the aqueous cleavage of the Ge-Ge bond of Ge(GeH3)(OH)2-GeH3 (a cluster model of germanium) by acid hydrolysis with H3O⁺ (3 further explicit waters, etchant at 1 mol/L, an alternative to the lowest path found, associative path) was studied in ωB97M-V/C-PCM//B3LYP-D4 (remark: this method missed its lab check; probably too high, as the hydronium must stay beside the bond; ωB97M-V's barriers for Ge and SiGe are far above those from measured etch rates), where its Gibbs energy barrier at 25 °C (largest rise from the reactants or any minimum reached first) equals 196.7 kJ/mol.

C_i in alpha-Al2O3 [R-3c] (total spin moment of 0 μB in the +2 charge state and 1 μB in the +1 charge state, with a metastable structure in the +2 charge state) was studied in HISS (remark: the same atoms are lower as another defect; one charge is never the lowest (negative U); such values missed their lab check), where its relaxation energy (charge +2, from the geometry of charge +1) equals 2.06 eV, its Huang Rhys factor (charge +2, from the geometry of charge +1) equals 24, its effective phonon energy (charge +2, along the +2/+1 configuration coordinate) equals 83 meV and its effective phonon energy (charge +1, along the +2/+1 configuration coordinate) equals 59 meV.

Within PBEsol ΔSCF on r²SCAN+rVV10 geometries, a Cl atom (bonded to Ta, and to Ti of the surface; one of 4 alike) of intact adsorbed TaCl5 on bare TiN(100) (coverage 0.86 per nm²) (remark: its lab check passed, but had no case like this) is found to have a core-level Cl 2p3/2 binding energy (from the Fermi level, calibrated to one measured line) of 199.28 eV.

A C atom (bonded to H and 2 C; the highest in binding energy of 3 such; one of 2 alike) of gaseous phenol (isolated molecular species) was studied in r²SCAN ΔSCF on r²SCAN+rVV10 geometries, where its core-level C 1s binding energy (from the vacuum level, calibrated to one measured line) equals 290.34 eV, its core-level C 1s binding-energy shift (relative to C bonded to 4 H in gaseous CH4) equals -0.51 eV, its initial-state part of the C 1s shift (relative to C bonded to 4 H in gaseous CH4) equals 0.79 eV and its final-state (screening) part of the C 1s shift (relative to C bonded to 4 H in gaseous CH4) equals -1.30 eV.

A random distribution of nitrogen vacancies in ZrN [Fm-3m] (N-site fraction 12%, overall site fraction 5.8/100) was studied in PBEsol, where its root-mean-square displacement of the atoms from their lattice sites equals 0.04 Å and its largest principal strain against the perfect crystal at equal volume (in any cell, uncertain by up to 2 points) equals 0.2 %.

Within r²SCAN+rVV10, an isolated Cu atom on Rh(111) precovered with 1/4 monolayer of C (remark: this method missed its lab check on metal adatoms; the slab's magnetism may be an artefact; the added element's arrangement is assumed) is found to have an adsorption energy from the free atom (negative if bound) of -3.580 eV.

the dissociation step SiCl2SiCl3(a) → SiCl3(a) + SiCl2(a) on the Si-terminated C49-TiSi2(021) slab (bulk cell with a < c < b) was studied in harmonic transition-state theory on rev-vdW-DF2 (remark: this method missed its lab check on barriers), where its log10 of the forward rate constant in s⁻¹ (200 °C) equals 6.9, its log10 of the forward rate constant in s⁻¹ (300 °C) equals 7.9, its log10 of the forward rate constant in s⁻¹ (400 °C) equals 8.6 and its log10 of the backward rate constant in s⁻¹ (300 °C, per site at unit coverages) equals 2.4.

Within r²SCAN ΔSCF on r²SCAN+rVV10 geometries, a C atom (in C6H5CoO; bonded to H, 2 C and Co; one of 5 alike) of reacted CoCp(CO)2 (split into C6H5CoO (on W) and CO (on W)) on pristine W(110) (areal coverage of 0.88 per square nanometer) (remark: not checked against measurements; other products may be lower) is found to have a core-level C 1s binding-energy shift (relative to C bonded to H, 2 C and Co in gaseous CoCp(CO)2, after adding the adsorbate-free surface's work function) of -1.41 eV, an initial-state part of the C 1s shift (relative to C bonded to H, 2 C and Co in gaseous CoCp(CO)2, after adding the adsorbate-free surface's work function) of 0.77 eV and a final-state (screening) part of the C 1s shift (relative to C bonded to H, 2 C and Co in gaseous CoCp(CO)2, after adding the adsorbate-free surface's work function) of -2.18 eV.

The band of the Si-B stretch of BH2 bonded to two Si (mixed with the motion of the slab's own bonds; the lower in wavenumber of 2 such; one mode per cell) at the reacting site after the step BH3(g) + H* → BH2* + H2(g) (at a surface Si atom) on H-terminated Si(001)-(2×1) (simulation cell of 2.4 nm²) was studied in r²SCAN+rVV10 (remark: the product may have lower forms), where its mean length of the stretching bonds equals 2.088 Å, its Cartesian force constant between the bond's two atoms (along the bond) equals 5.1 eV/Å² and its share of the named motion in the band equals 67 %.

Within HISS + one-dimensional multiphonon theory with HSE06 coupling, Os_Ga in InGaZnO4 [P2/m] (cation-ordered structure, total magnetic moment 2 μB for q = +3 and 1 μB for q = +2) (remark: the carrier changes its orbital on the way; from an extrapolated curve; other routes probably dominate; such values missed their lab check badly, and real capture can be far faster) is found to have a direct multiphonon capture cross-section at 300 K (electron capture at charge +3) of 2e-21 cm².

Within HSE06, C_O in monoclinic Ga2O3 (threefold-coordinated O site (two tetrahedral Ga neighbors), +4 charge state, C relaxed off-site, resembling an interstitial-vacancy pair) is found to have a distance from C to O (the nearest O among the neighbors of C and of its starting site) of 1.25 Å, a distance from C to O (the 2nd nearest O among the neighbors of C and of its starting site) of 1.34 Å, a distance from C to Ga (the nearest Ga among the neighbors of C and of its starting site) of 2.07 Å, a distance from C to Ga (the 2nd nearest Ga among the neighbors of C and of its starting site) of 2.64 Å and a distance from C to Ga (the 3rd nearest Ga among the neighbors of C and of its starting site) of 3.71 Å.

Within optB88-vdW//rev-vdW-DF2, AlCpI adsorbed on Al-terminated Al3Ta(110) (remark: the same calculation in rev-vdW-DF2 missed its lab check) is found to have a formation energy (against Al(s), CH4(g), HI(g) and H2(g)) of 3.21 eV.

Within ωB97M-V//ωB97X-D3(BJ), gaseous PdS (name: palladium monosulfide) (remark: the singlet is spin-contaminated, so the true gap is probably about twice this) is found to have an electronic energy of the singlet relative to the triplet of 0.28 eV.

the Σ13 (510)[001] symmetric tilt grain boundary in bcc Ta was studied in PBEsol + Landauer transport (remark: the same calculation in r2SCAN missed its lab check), where its specific resistance equals 0.483 fΩ m², its mean electron reflection probability equals 46.7 % and its Landauer conductance per area equals 0.9672 ×10¹⁵ S/m².

Within r²SCAN+rVV10//rev-vdW-DF2, the reaction Ru(CH2CHCHCH2)(CO)3(g) + 11 O3(g) → Ru(s) + 7 CO2(g) + 3 H2(g) + 11 O2(g) (remark: this method missed its lab check, putting depositions too far uphill) is found to have an electronic reaction energy of -42.44 eV, a reaction free energy with each gas at 1 bar (200 °C) of -48.32 eV, a reaction free energy with each gas at 1 bar (300 °C) of -49.48 eV and a reaction free energy with each gas at 1 bar (400 °C) of -50.63 eV.

Within B3LYP-D4/C-PCM, the aqueous cleavage of the Si-Ge bond of Si(GeH3)F2-GeH3 (a cluster model of SiGe) by HF (3 further explicit waters, etchant at 1 mol/L, associative path) (remark: this method missed its lab check; ωB97M-V's barriers for Ge and SiGe are far above those from measured etch rates) is found to have a Gibbs energy rise at 25 °C (between the two points that set ωB97M-V's barrier) of 86.5 kJ/mol.